Computed values

| Formula | System | Method | Remark | XPS chemical shift of Hf 4f7/2 from the substrate component [eV] | Relaxation contribution to the Hf 4f7/2 chemical shift with respect to the substrate peak [eV] |
|---|---|---|---|---|---|
| fluorinated (-111) surface of monoclinic HfO2 with 18.3 F atoms per nm² | surface Hf atom (bonded to 4 F and 4 O; 2.3 Å below the adsorbate-free surface's top heavy atom) beside intact adsorbed AlMe2Cl, surface coverage 0.76 nm⁻² | r²SCAN ΔSCF on r²SCAN+rVV10 geometries | its lab check passed, but had no case like this; the surface is metastable, as it has a lower form; a bond of the surface opens; less sure, as electrons probably drifted into a level that the hole pulls down; less sure for a transition metal in a compound | 1.09 | 0.10 |